First-principles data

Crystal; System; Theory; Remark; ΔE_min of the bound states found relative to the separated reactants [eV]; Reaction energy from the most stable bound state found to the separated products [eV]
fluorinated hexagonal wurtzite (P6_3mc) ZnO(10-10) with 11.9 F/nm²; ligand transfer F* + In(CH3)3 → CH3* + InF(CH3)2, which hands CH3 to a top Zn atom (originally bonded to 4 F and 1 O), 1.34 nm² cell; RPBE//r2SCAN+rVV10; "not checked against measurements; the surface is metastable, as it has a lower form"; 0.01; 0.35
amorphous Al2O3 with 7.2 F per nm²; ligand transfer F* + AlH(CH3)2 → H* + AlF(CH3)2, which hands H to a top Al atom (originally bonded to 2 O and 2 F), 1.11 nm² cell; r2SCAN+rVV10; "not checked against measurements; one patch of a glass that a learned potential made; the surface is metastable, as it has a lower form"; -2.38; 2.24